wurtzite AlN (P63mc), C on N's site next to a vacancy of Al, charge -1, spin 1/2, about Cs symmetry, nucleus: Al with 4 N at 1.86 to 1.89 Å, 1.89 Å from the atom with the most spin
functional: HSE06
remark: this charge is never the stable one
²⁷Al CQ: -4.46 MHz
ηQ: 0.87
N↑ − N↓ in the atom's Voronoi cell: 0.002 electrons
site-projected net spin of s character (PAW sphere): -0.003 electrons
Np↑ − Np↓ in the atom's PAW sphere: -0.005 electrons
d-orbital spin population in the atom's PAW sphere: 0.004 electrons

alpha-Al₂O₃, Sb_Al, charge +1, spin 1/2, about C3 symmetry, nucleus: Al with 6 O at 1.83 to 2.03 Å, 2.86 Å from the atom with the most spin
functional: r²SCAN on HSE06 geometries
remark: this charge is never the stable one
²⁷Al CQ: 4.57 MHz
N↑ − N↓ in the atom's Voronoi cell: -0.001 electrons